Within rev-vdW-DF2, the reaction HI* → H* + I* on Si-terminated CoSi$_2$(111) precovered with 7.2 I per nm² (lateral cell area: 1.12 nm²) (remark: not checked against measurements) is found to have a ΔE of reaction with adsorbates at infinite separation of -0.54 eV. The etch step (*Ge)2(*SiH)Ge• + CH3Cl(g) → (*Ge)2(*SiH)GeCl + CH3(g) (the dangling bond taking Cl from CH3Cl) on Si0.5Ge0.5(100)-(2×1), with one H on each dimer atom (1.22 nm² cell) was studied in transition-state theory on HSE06-D3(BJ)//r2SCAN+rVV10 (remark: this method missed its lab check on barriers; one random arrangement of the alloy; semilocal DFT tends to lower or remove radicals' barriers), where its base-10 logarithm of the reaction rate in s⁻¹ per unoccupied site, starting from the gaseous reactant at 1 Torr and 25 °C equals -2.2, its base-10 logarithm of the reaction rate in s⁻¹ per unoccupied site, starting from the gaseous reactant at 1 Torr and 250 °C equals 0.4, its base-10 logarithm of the reaction rate in s⁻¹ per unoccupied site, starting from the gaseous reactant at 1 Torr and 600 °C equals 2.0, its log10(k/s⁻¹) for barrier crossing from the adsorbed state at 25 °C equals 2.9, its log10(k/s⁻¹) for barrier crossing from the adsorbed state at 250 °C equals 7.2 and its log10(k/s⁻¹) for barrier crossing from the adsorbed state at 600 °C equals 9.5. the aqueous cleavage of the Si-O bond of Si(OH)3-OAl(OH)2(H2O) (a cluster model of a silicate of Al) by HF with H3O⁺ (3 further explicit waters, etchant at 1 mol/L, its parts already together, associative path) was studied in LC-ωPBE-D3(BJ)/SMD//B3LYP-D4 (remark: this method missed its lab check; includes the metal's uptake of water; the metal may hold too few waters; forms with a further bridge, which can be much lower, were left out), where its relative Gibbs energy of the pre-reactive complex (25 °C, separated reactants as zero) equals -64.1 kJ/mol, its Gibbs free energy of the first transition state (Si-F bond formation) relative to the separated reactants at 25 °C equals -11.3 kJ/mol, its relative Gibbs energy of intermediate 1 (adduct, 25 °C, separated reactants = 0) equals -21.7 kJ/mol, its Gibbs free energy of TS2 (2 H transfers) relative to the separated reactants at 25 °C equals -9.3 kJ/mol, its ΔG of the second intermediate vs. separated reactants (adduct, 25 °C) equals -43.2 kJ/mol and its relative Gibbs energy of TS3 (Si-O scission, 25 °C, separated reactants = 0) equals -10.8 kJ/mol. Within r2SCAN+rVV10, a C atom (bonded to 2 H and O, and to Si of the surface) of intact adsorbed HCHO on clean C54-TiSi$_2$(001) (coverage = 0.64/nm2) (remark: the thin slab distorts; the surface is metastable, as it has a lower form) is found to have a d$_{min}$(C–H) of 1.09 Å, a d$_{max}$(C–H) of 1.12 Å, a r(C-O) of 1.44 Å, a length of the C-Si bond to the substrate of 1.96 Å and a height z (z = 0 at the top heavy atom of the adsorbate-free surface) of 1.7 Å. An In atom (with a share of the trapped electrons; neighbours O at 2.10, 2.15, 2.24 and 2.41 Å; nearest metal In at 2.81 Å; 2.6 Å from the defect) at interstitial H (charge -1; as a hydroxyl; nearest metals Ga at 2.4 Å, In at 2.5 Å, In at 2.6 Å, In at 2.6 Å and In at 2.9 Å) in amorphous In-Ga-O with In:Ga = 2:1 was studied in HSE06 ΔSCF on r2SCAN geometries (remark: not checked against measurements; a learned potential made the glass; it may ionize in a larger cell; metals trap two of the electrons, and in HSE06 such forms are almost never as stable as charge +1; without the cell's charged background, about 0.2 eV higher per unit of positive charge), where its In 3d BE shift vs. mean In BE of the defect-free film equals -0.76 eV. the reaction Hf(MeCp)2(NH3)* → Hf(MeCp)2(NH2)* + H* on Hf/N-terminated HfN(100) was studied in rev-vdW-DF2, where its d$_{TS}$(N-H), breaking bond equals 1.32 Å, its absolute value of the transition-state imaginary frequency, frozen slab equals 1260 cm^-1, its net QTAIM charge on the adsorbate in the transition state equals -0.15 e and its ZPVE correction to the forward barrier height equals -0.09 eV. One Ar atom in amorphous-phase MgSiO$_3$ (at one cell's bottleneck, in a ring of 3 Mg, 3 Si and 6 O atoms, centred 2.03 Å from the nearest atom of the undisturbed glass, closest contact Ar to O 2.45 Å) was studied in transition-state theory on r2SCAN+rVV10 (remark: not checked against measurements; a learned potential made the glass; bonds of the glass change; one of the path's saddles is unconfirmed, so the barrier may be too low; a lower path may be missing; uncertain by an order of magnitude or more; a real film may be far more permeable), where its log₁₀[P/(mol m⁻¹ s⁻¹ Pa⁻¹)] (that cell, dilute gas, 25 °C) equals -67.2, its log₁₀[P/(mol m⁻¹ s⁻¹ Pa⁻¹)] (that cell, dilute gas, 200 °C) equals -47.7, its log₁₀[P/(mol m⁻¹ s⁻¹ Pa⁻¹)] (that cell, dilute gas, 400 °C) equals -37.8 and its log₁₀[P/(mol m⁻¹ s⁻¹ Pa⁻¹)] (that cell, dilute gas, 900 °C) equals -27.7. Within r2SCAN molecular dynamics, the In PKA in InGaAs$_2$ (indium gallium arsenide) (ZB with CuAu ordering, 4 As nearest neighbours, 144-atom cell, 0 K, PKA direction [-0.48 -0.73 1], 14° off the nearest-neighbour bond, straight-line miss distance 0.6 Å at the As atom 2.5 Å ahead) (remark: not checked against measurements) is found to have a displacement threshold energy E$_d$ for creating a stable defect of any kind of 10.4 eV and an E$_d$ (Frenkel defect, not necessarily of the primary knock-on atom) of 10.4 eV. Within r2SCAN+rVV10//rev-vdW-DF2, CH$_3$NH$_2$/Ti$_5$Si$_3$(0001) with mixed Si/Ti termination (remark: the same calculation in rev-vdW-DF2 missed its lab check on binding energies; run without spin, with rev-vdW-DF2's change with spin added; the program warned about an electronic state) is found to have a ΔG$_{ads}$ (harmonic approximation, 200 °C, 10 Pa) of -0.28 eV, a ΔG$_{ads}$ (harmonic approximation, 300 °C, 10 Pa) of -0.04 eV and a ΔG$_{ads}$ (harmonic approximation, 400 °C, 10 Pa) of 0.20 eV. Within harmonic transition-state theory on r2SCAN+rVV10//rev-vdW-DF2, Rh(CH$_2$CHCH$_2$)(CO)$_2$* → Rh(CH$_2$CHCH)(CO)$_2$* + H* on Al/Rh-terminated RhAl(110) with 7.9 H/nm² preadsorbed (lateral cell area: 1.01 nm²) (remark: the same calculation in rev-vdW-DF2 missed its lab check on clean surfaces' barriers; may be too fast, as any rise to the separated fragments isn't counted) is found to have a base-10 logarithm of the forward reaction rate constant in s⁻¹ at 200 °C of -4.4, a base-10 logarithm of the forward reaction rate constant in s⁻¹ at 300 °C of -1.3, a base-10 logarithm of the forward reaction rate constant in s⁻¹ at 400 °C of 0.9 and a log10(s$_r$) at 300 °C, with s$_r$ the reactive sticking coefficient without blocking by the layer of 0.0. The $\mathrm{Mg_{Hf}}$-$\mathrm{Sc_{Hf}}$ associate in monoclinic hafnia (most stable configuration of each charge state) was studied in DD-r2SCAN (remark: the supercell may bias an open shell's anisotropy; not checked against measurements), where its rate of change of formation energy with (001) in-plane biaxial tensile strain at charge 0 equals 4 meV/% and its dE_f/dε (uniaxial stress ∥ [100], tensile ε > 0, q = 0) equals -65 meV/%. gaseous TeH(SH) (name: hydrido(sulfanyl)tellurium) was studied in binary-encounter-Bethe (BEB) theory on Hartree-Fock orbitals with an ωB97M-V threshold (remark: this method missed its lab check), where its maximum total electron-impact ionization cross section equals 9.71 Å².